Calculated properties

bixbyite (Ia-3) Y$_2$O$_3$ with a hydroxylated (111) face carrying bridging OH at an areal density of 3.1 nm⁻², surface Y atom (bonded to 5 O, and to O of the adsorbate; 1.5 Å below the adsorbate-free surface's top heavy atom) beside reacted HCOOH (split into CHO2 (on Y) and H (on O)), θ = 0.52 nm⁻² by HSE06 ΔSCF on r2SCAN+rVV10 geometries (remark: its lab check passed, but had no case like this; its calibration, in a metal, may not carry over; other products may be lower; less sure for a transition metal in a compound) -> core-level Y 3d5/2 binding energy (from the vacuum level of the adsorbate-free surface, calibrated to one measured line) 160.55 eV